Relaxed structures from a DFT study of interstitial O near the interface of SiO2 on Si0.75Ge0.25(001) strained to Si

They can include metastable forms and reference structures, such as a clean host or a free molecule. Learned potentials proposed many of the starting structures, and made any amorphous part.

A periodic cell (Ge20H6O70Si113, charge +1, net moment 1 μB), relaxed in HSE06:
209
Lattice="10.8886 0 0 0 10.8886 0 0.5327 0.1803 30.2467" pbc="T T T"
O 2.763 8.23 0.133
O 8.298 2.751 0.249
Si 4.395 4.149 0.625
Si 1.631 7.122 0.581
Si 3.895 9.339 0.586
Si 1.266 1.289 0.7
Si 7.229 1.599 0.741
Si 9.133 9.139 0.737
Si 9.424 3.812 0.814
Si 7.446 7.406 0.756
Si 2.808 5.449 1.851
Si 5.528 8.216 1.876
Si 2.804 0.046 1.967
Si 5.664 2.797 2.05
Si 8.313 5.556 1.968
Si 0.078 8.227 1.963
Si 0.041 2.655 2.148
Si 8.274 10.89 2.073
Si 4.179 1.436 3.303
Si 1.482 4.109 3.312
Si 4.2 6.806 3.25
Si 1.462 9.558 3.337
Si 6.755 9.602 3.298
Si 6.989 4.183 3.378
Si 9.681 6.848 3.37
Si 9.6 1.335 3.475
Si 8.172 8.249 4.573
Si 2.857 2.788 4.712
Si 2.874 8.188 4.667
Ge 5.476 0.061 4.765
Si 8.305 2.803 4.767
Ge 0.133 5.456 4.774
Ge 5.543 5.483 4.753
Ge 0.119 10.879 4.794
Si 9.353 9.701 5.961
Ge 1.525 1.395 6.15
Ge 6.865 1.496 6.136
Si 4.202 4.088 6.144
Ge 1.618 6.786 6.149
Ge 6.982 6.871 6.136
Si 4.174 9.509 6.131
Si 9.679 4.069 6.174
O 9.993 8.631 6.988
Si 8.204 0.117 7.509
Si 8.349 5.445 7.54
Si 5.562 8.201 7.534
Si 2.866 10.867 7.542
Si 0.14 2.732 7.569
Si 5.531 2.797 7.566
Si 2.92 5.414 7.574
Si 0.324 7.917 7.777
Si 4.221 1.359 8.873
Si 9.655 1.359 8.898
Si 1.559 4.029 8.913
Si 6.99 4.082 8.896
Si 4.253 6.816 8.922
Si 6.971 9.521 8.869
Si 9.731 6.637 9.025
Si 1.584 9.488 8.955
Si 8.356 8.136 10.218
Si 2.922 2.702 10.295
Si 8.33 2.726 10.305
Ge 5.619 5.426 10.312
Si 2.926 8.171 10.34
Ge 11.017 10.836 10.291
Ge 5.569 10.877 10.276
Ge 11.066 5.279 10.397
Ge 1.561 1.334 11.687
Ge 6.922 1.392 11.71
Si 4.26 4.044 11.7
Ge 1.564 6.757 11.713
Ge 7.029 6.819 11.705
Si 9.635 9.445 11.651
Si 4.23 9.543 11.72
Si 9.681 3.976 11.779
Si 10.971 8.082 13.028
Si 5.607 8.208 13.032
Si 8.259 10.791 12.993
Si 11.075 2.651 13.106
Si 2.962 5.396 13.101
Si 8.37 5.406 13.12
Si 5.57 2.762 13.178
Si 2.893 10.876 13.154
Si 9.638 1.229 14.28
Si 1.461 9.401 14.335
Si 1.594 4.02 14.425
Si 4.313 6.853 14.394
Si 6.925 9.502 14.447
Si 7.008 4.111 14.519
Si 9.68 6.778 14.514
Si 4.215 1.399 14.569
Si 10.932 10.709 15.618
Si 8.412 2.621 15.703
Si 2.845 8.125 15.715
Ge 11.129 5.387 15.821
Si 8.301 8.191 15.825
Ge 5.81 5.719 15.871
Ge 5.617 10.897 15.91
Si 3.054 2.946 15.968
O 1.089 0.869 16.312
Si 10.106 3.598 16.979
Si 4.236 4.578 17.103
Si 1.844 6.551 17.142
Si 3.991 9.595 17.092
Si 9.445 9.726 17.117
Si 7.334 1.144 17.161
Si 0.834 1.986 17.459
O 2.344 2.594 17.454
Ge 6.968 7.162 17.53
O 8.399 10.883 17.646
O 3.053 5.579 17.659
H 3.053 10.523 17.777
H 9.655 3.983 18.326
O 6.839 2.005 18.449
O 5.055 3.959 18.358
O 1.121 7.196 18.443
O 10.009 8.933 18.429
Si 5.358 8.563 18.629
O 11.213 1.207 18.776
Si 6.353 3.392 19.125
O 7.577 4.461 19.165
O 9.621 6.399 19.219
Si 10.658 7.655 19.192
Si 8.043 6.008 19.408
O 5.939 9.861 19.46
O 4.757 7.541 19.764
Si 10.938 1.247 20.366
O 5.87 3.093 20.616
O 9.351 1.195 20.731
O 11.07 8.147 20.671
O 0.693 2.619 20.885
O 4.654 0.795 21.025
O 7.762 6.323 20.982
Si 5.648 10.417 20.962
O 0.718 10.788 20.979
O 3.275 2.991 21.228
Si 4.567 7.681 21.373
Si 4.723 2.35 21.469
O 1.602 4.979 21.638
Si 10.947 9.453 21.618
O 7.053 10.9 21.562
O 3.045 7.281 21.724
Si 8.605 0.263 21.841
Si 1.8 3.361 21.787
O 4.943 9.206 21.78
O 9.365 9.725 21.851
O 5.531 6.684 22.186
Si 7.021 6.123 22.415
Si 2.331 6.093 22.556
O 6.984 4.57 22.88
O 5.206 2.544 23.001
O 0.781 9.182 23.024
O 8.738 0.967 23.278
O 1.545 2.823 23.282
O 3.476 5.279 23.355
O 7.702 6.989 23.6
O 1.336 6.714 23.657
Si 6.199 3.515 23.835
H 1.982 3.236 24.03
Si 0.656 8.076 24.188
O 10.013 7.755 24.494
Si 8.086 1.223 24.722
O 7.205 2.576 24.673
O 5.33 4.368 24.902
Si 3.918 5.136 24.888
Si 8.572 7.245 24.936
O 7.179 10.824 25.147
O 2.739 4.227 25.541
O 1.343 8.626 25.523
O 4.048 6.584 25.576
O 9.311 1.459 25.748
O 8.698 5.84 25.749
O 7.947 8.395 25.9
O 5.431 8.849 25.946
Si 6.871 9.582 26.143
H 2.801 10.625 26.067
O 0.742 2.72 26.388
Si 4.533 7.689 26.651
Si 2.129 9.462 26.654
Si 2.014 3.602 26.836
Si 10.14 2.263 26.862
O 9.341 3.637 27.213
Si 8.947 5.213 27.215
O 3.241 8.435 27.279
O 3.09 2.665 27.589
O 6.895 10.22 27.643
O 5.266 4.199 27.661
O 1.602 4.823 27.8
O 5.389 6.877 27.775
O 1.085 9.987 27.781
O 10.154 6.062 27.917
O 5.349 1.499 27.97
O 10.335 1.218 28.095
O 7.586 5.387 28.064
Si 4.544 2.869 28.249
Si 6.006 5.487 28.329
Si 6.125 0.277 28.701
Si 0.553 5.566 28.764
Si 11.007 10.797 28.785
O 9.904 9.775 29.409
O 1.351 6.756 29.511
O 5.064 10.25 29.519
H 7.729 7.334 29.568
O 7.185 0.972 29.699
O 4.395 3.166 29.84
O 10.89 4.497 29.834
O 5.754 5.405 29.939
H 2.368 2.399 29.973
O 0.927 0.374 30.105

A periodic cell (Ge40H12O139Si226), relaxed in HSE06:
417
Lattice="10.8886 10.8886 0 -10.8886 10.8886 0 0.5327 0.1803 30.2467" pbc="T T T"
O 2.766 8.217 0.13
O -2.585 2.734 0.249
O -8.07 8.204 0.17
O -2.564 13.608 0.271
Si 1.639 7.107 0.597
Si -6.951 9.325 0.642
Si 3.899 9.323 0.596
Si -6.479 15.023 0.642
Si 4.403 15.025 0.636
Si 1.66 17.999 0.606
Si -9.606 12.159 0.716
Si 1.276 12.175 0.716
Si -1.46 3.795 0.825
Si -3.434 7.392 0.774
Si -1.741 9.121 0.754
Si -3.64 12.463 0.773
Si 7.237 12.471 0.754
Si -3.433 18.27 0.777
Si -1.745 20.011 0.753
Si -1.448 14.676 0.852
Si 2.82 5.434 1.853
Si 5.532 8.201 1.88
Si 2.818 16.323 1.86
Si -2.573 5.536 1.974
Si -5.304 8.213 1.953
Si 0.087 8.209 1.976
Si -8.067 10.922 1.988
Si 2.811 10.925 1.968
Si -2.565 16.418 1.989
Si 0.092 19.105 1.967
Si -2.592 10.861 2.103
Si 8.28 10.873 2.079
Si -5.21 13.664 2.059
Si 5.669 13.666 2.051
Si 0.047 2.632 2.152
Si 0.056 13.513 2.185
Si 1.509 4.072 3.311
Si -6.684 6.793 3.265
Si 4.208 6.789 3.261
Si 1.47 9.553 3.345
Si 6.751 9.597 3.301
Si -6.676 12.297 3.327
Si 4.178 12.318 3.31
Si 1.49 14.99 3.324
Si -3.904 4.167 3.387
Si -1.192 6.811 3.379
Si -9.419 9.548 3.352
Si -4.027 9.557 3.41
Si -3.889 15.041 3.405
Si -1.201 17.731 3.378
Si -1.269 12.181 3.521
Si 9.603 12.206 3.489
Si 8.172 8.245 4.568
Si -8.01 8.178 4.673
Si -2.589 8.19 4.717
Si 2.872 8.177 4.658
Si -8.009 13.651 4.717
Si 2.855 13.668 4.716
Ge 5.53 16.349 4.747
Si -2.588 2.783 4.766
Ge 0.148 5.415 4.751
Ge 0.127 10.826 4.838
Ge -5.37 10.922 4.787
Ge 5.474 10.94 4.762
Si -2.571 13.653 4.787
Ge 0.136 16.337 4.774
Ge -5.335 16.357 4.752
Ge 0.127 21.753 4.8
Si 9.35 9.695 5.961
Ge 1.542 6.83 6.13
Si -6.715 9.507 6.139
Si 4.161 9.508 6.13
Ge 6.856 12.376 6.139
Si -6.684 14.976 6.149
Ge -3.909 17.76 6.14
Si -1.22 4.066 6.167
Ge -3.941 6.84 6.15
Si -1.27 9.48 6.189
Ge -9.368 12.282 6.159
Ge -3.949 12.301 6.18
Ge 1.521 12.283 6.156
Si -1.211 14.954 6.18
Si 4.191 14.972 6.154
Ge 1.61 17.675 6.15
O -0.935 19.476 6.975
Si -2.575 5.427 7.519
Si 2.884 5.447 7.54
Si -5.338 8.197 7.535
Si 0.12 8.154 7.529
Si 5.555 8.205 7.517
Si -8.027 10.866 7.534
Si -2.586 10.883 7.549
Si 2.855 10.869 7.531
Si 8.202 11.002 7.504
Si -5.329 13.656 7.55
Si -2.54 16.332 7.531
Si 0.13 2.737 7.553
Si 0.132 13.615 7.564
Si 5.519 13.676 7.557
Si 2.908 16.301 7.571
Si 0.31 18.804 7.766
Si 1.527 4.069 8.888
Si -1.231 6.791 8.876
Si 4.218 6.837 8.9
Si -3.96 9.531 8.896
Si 1.49 9.507 8.881
Si 6.958 9.526 8.864
Si 4.205 12.25 8.871
Si -6.693 12.274 8.864
Si -1.245 12.258 8.917
Si 9.639 12.262 8.89
Si 1.543 14.92 8.912
Si -3.915 14.979 8.887
Si 6.966 14.963 8.894
Si 4.228 17.711 8.921
Si 1.561 20.384 8.941
Si -1.166 17.53 9.024
Si -2.584 8.155 10.222
Si -2.546 19.028 10.205
Ge 0.128 5.407 10.266
Si 2.859 8.195 10.274
Ge -5.356 10.908 10.269
Ge 0.12 10.855 10.288
Ge 5.562 10.888 10.259
Si -7.998 13.622 10.266
Si -2.584 13.627 10.299
Si 2.908 13.592 10.284
Si 8.313 13.625 10.292
Ge -5.297 16.33 10.277
Ge 5.6 16.319 10.294
Si 2.899 19.063 10.329
Ge 0.113 21.735 10.27
Ge 0.169 16.171 10.389
Si -1.278 9.468 11.637
Si -1.271 20.35 11.636
Si -1.221 4.062 11.693
Ge -3.896 6.823 11.704
Ge 1.524 6.788 11.678
Si -6.691 9.562 11.704
Si 4.182 9.56 11.671
Ge -9.352 12.247 11.662
Ge 1.545 12.236 11.688
Ge -3.993 12.298 11.71
Ge 6.906 12.293 11.705
Si 4.239 14.943 11.688
Si -6.654 14.954 11.676
Ge -3.891 17.716 11.685
Ge 1.54 17.656 11.714
Si -1.229 14.878 11.768
Si 0.159 2.71 13.032
Si 0.057 8.106 13.01
Si -5.314 8.225 13.012
Si 5.565 8.225 12.987
Si -2.651 10.807 12.985
Si 8.246 10.807 12.979
Si 0.06 18.989 13.016
Si -2.538 5.42 13.095
Si 2.928 5.418 13.062
Si -8.024 10.896 13.129
Si 2.877 10.884 13.135
Si 0.164 13.551 13.089
Si -2.545 16.305 13.098
Si 2.943 16.29 13.09
Si -5.352 13.672 13.162
Si 5.546 13.663 13.164
Si 9.626 12.167 14.235
Si 1.438 9.422 14.321
Si -1.271 12.135 14.273
Si 1.437 20.317 14.318
Si 1.566 4.04 14.391
Si 4.277 6.876 14.361
Si -3.992 9.517 14.429
Si 6.891 9.515 14.412
Si 1.57 14.916 14.414
Si 4.283 17.762 14.379
Si -1.235 6.797 14.491
Si -3.907 15.014 14.502
Si 6.99 15.012 14.496
Si -1.237 17.68 14.492
Si -6.707 12.305 14.553
Si 4.188 12.299 14.557
Si 0.025 10.728 15.61
Si 10.91 10.752 15.583
Si 2.822 8.143 15.7
Si -2.503 13.524 15.691
Si 8.39 13.523 15.679
Si 2.82 19.037 15.703
Ge 0.218 5.403 15.791
Ge -5.1 5.735 15.848
Ge 5.777 5.741 15.842
Si -2.613 8.207 15.809
Si 8.268 8.207 15.798
Ge 0.216 16.288 15.799
Si 3.02 2.965 15.941
Ge -5.3 10.913 15.892
Ge 5.594 10.905 15.889
Si 3.029 13.844 15.957
O 1.073 0.884 16.312
O 1.075 11.768 16.314
Si -0.807 3.618 16.953
Si -0.804 14.501 16.964
Si 4.207 4.599 17.075
Si 1.818 6.564 17.112
Si -6.917 9.611 17.087
Si 3.973 9.607 17.084
Si -1.47 9.743 17.1
Si 9.418 9.749 17.074
Si -3.583 12.047 17.142
Si 7.309 12.046 17.131
Si 4.215 15.483 17.081
Si 1.82 17.452 17.113
Si 0.81 2.013 17.443
O 2.317 2.626 17.44
Si 0.813 12.894 17.449
Ge -3.943 7.175 17.513
Ge 6.939 7.179 17.506
O 2.323 13.501 17.454
O 3.027 5.596 17.644
O -2.514 10.901 17.635
O 8.378 10.902 17.629
O 3.032 16.485 17.638
H -7.853 10.538 17.778
H 3.038 10.538 17.771
H -1.258 4.003 18.301
O -5.863 14.861 18.333
H -1.25 14.885 18.315
O 5.027 14.87 18.35
O 1.094 7.213 18.416
O -0.909 8.953 18.421
O -4.076 12.907 18.436
O 6.815 12.912 18.421
O 1.101 18.094 18.423
O -0.889 19.845 18.385
Si -5.547 8.571 18.616
Si 5.34 8.571 18.619
O 0.309 1.248 18.775
O 0.309 12.123 18.777
Si -4.566 14.297 19.099
Si 6.328 14.294 19.102
O -3.341 15.366 19.149
O -3.336 4.474 19.16
O -1.289 6.413 19.209
Si -0.253 7.669 19.168
O -1.296 17.312 19.194
Si -0.253 18.564 19.154
Si -2.869 6.023 19.393
Si -2.873 16.915 19.384
O -4.958 9.864 19.459
O 5.927 9.865 19.46
O 4.756 7.548 19.768
O -6.141 7.55 19.762
Si 0.029 1.267 20.36
Si 0.034 12.145 20.363
O -5.05 14.004 20.595
O 5.851 13.986 20.597
O 0.158 19.055 20.637
O 0.172 8.153 20.65
O -1.553 12.09 20.735
O 9.331 12.096 20.73
O 0.665 2.631 20.908
O 0.675 13.51 20.904
O -3.137 6.328 20.977
Si -5.251 10.422 20.954
Si 5.636 10.422 20.957
O -10.191 10.803 20.965
O 0.701 10.794 20.971
O -6.243 11.691 21.016
O 4.639 11.686 21.021
O -3.135 17.216 20.97
O -7.635 13.874 21.235
O 3.261 13.88 21.234
Si -6.326 7.687 21.369
Si 4.57 7.686 21.375
Si -6.179 13.246 21.457
Si 4.713 13.242 21.459
O 1.593 4.985 21.65
Si 0.045 9.453 21.601
O -3.849 10.906 21.566
O 7.038 10.911 21.564
O 1.593 15.871 21.646
Si 0.042 20.35 21.594
O 3.05 7.28 21.731
O 3.041 18.171 21.725
Si 1.784 3.366 21.799
O -5.958 9.215 21.779
O 4.935 9.214 21.784
O -1.538 9.721 21.836
O 9.351 9.731 21.84
Si -2.294 11.149 21.838
Si 8.591 11.158 21.837
Si 1.789 14.253 21.796
O -5.361 6.695 22.189
O 5.538 6.699 22.198
Si -3.871 6.127 22.411
Si -3.86 17.015 22.409
Si 2.334 6.095 22.563
Si 2.327 16.985 22.558
O -3.914 4.573 22.877
O -3.906 15.459 22.87
O 0.767 9.18 23.008
O -5.684 13.436 22.986
O 5.207 13.432 22.989
O 0.774 20.073 22.995
O 1.533 2.834 23.298
O -2.151 11.837 23.283
O 8.732 11.851 23.28
O 1.538 13.72 23.295
O 3.474 5.272 23.358
O 3.469 16.169 23.36
O -3.183 6.984 23.599
O -3.159 17.862 23.596
O 1.344 6.722 23.665
O 1.329 17.611 23.654
Si -4.69 14.402 23.824
Si 6.194 14.401 23.829
H 1.976 3.248 24.044
H 1.97 14.142 24.043
Si 0.655 8.085 24.184
Si 0.662 18.983 24.176
O -0.873 7.754 24.494
O -0.867 18.674 24.503
Si -2.802 12.107 24.725
Si 8.084 12.108 24.726
O -3.683 13.459 24.657
O 7.201 13.461 24.666
Si 3.92 5.127 24.892
Si -2.314 7.24 24.938
O -5.556 15.25 24.896
O 5.321 15.246 24.898
Si 3.914 16.023 24.893
Si -2.301 18.133 24.939
O -3.709 10.824 25.161
O 7.178 10.82 25.153
O 2.743 4.216 25.546
O 1.344 8.652 25.51
O 2.73 15.124 25.549
O 1.374 19.547 25.491
O 4.052 6.576 25.573
O 4.056 17.472 25.574
O -2.185 5.837 25.749
O 9.314 12.346 25.745
O -1.574 12.354 25.743
O -2.149 16.735 25.755
O -2.938 8.393 25.898
O 7.943 8.388 25.897
O -5.454 8.846 25.959
O 5.43 8.839 25.957
H -8.06 10.634 26.101
H 2.821 10.623 26.09
Si -4.013 9.578 26.159
Si 6.87 9.575 26.152
O 0.752 2.705 26.395
O 0.749 13.599 26.394
Si -6.35 7.681 26.66
Si 4.533 7.675 26.659
Si -8.748 9.465 26.659
Si 2.133 9.461 26.662
Si 2.025 3.586 26.847
Si 2.02 14.483 26.849
Si -0.742 2.253 26.868
Si -0.742 13.146 26.869
O -1.54 3.629 27.204
Si -1.93 5.207 27.217
O -1.537 14.523 27.215
Si -1.921 16.101 27.226
O -7.649 8.422 27.279
O 3.233 8.416 27.274
O 6.9 10.211 27.649
O -7.78 13.538 27.586
O 3.108 13.543 27.577
O -3.981 10.209 27.657
O -5.602 15.063 27.663
O 5.283 15.075 27.659
O 1.613 4.805 27.81
O -5.493 6.863 27.775
O 5.383 6.854 27.777
O 1.086 9.983 27.783
O 1.607 15.692 27.822
O 1.076 20.862 27.77
O -0.716 6.05 27.908
O -0.717 16.938 27.944
O -5.532 12.362 27.997
O 5.358 12.376 27.973
O -3.296 16.278 28.048
O -3.292 5.382 28.061
O -0.555 12.091 28.09
O 10.338 12.09 28.093
Si -6.33 13.739 28.263
Si 4.557 13.748 28.253
Si -4.873 16.357 28.335
Si 6.017 16.363 28.337
Si -4.743 11.147 28.734
Si 6.129 11.153 28.714
Si 0.561 5.551 28.776
Si 0.122 10.791 28.798
Si 11.013 10.784 28.793
Si 0.57 16.441 28.8
O -0.973 9.765 29.421
O 9.913 9.765 29.419
O 1.36 6.739 29.519
O 5.065 10.234 29.519
O 1.383 17.635 29.523
H -3.181 7.331 29.588
O -5.785 10.221 29.557
H -3.147 18.199 29.587
O -3.674 11.849 29.712
O 7.191 11.848 29.704
O -0.006 4.48 29.83
O -6.488 14.049 29.845
O 4.398 14.051 29.836
O 0.018 15.375 29.868
O -5.115 16.271 29.942
O 5.764 16.278 29.942
H 2.385 2.385 29.994
H 2.366 13.295 29.991
O -9.933 11.251 30.092
O 0.936 11.271 30.102
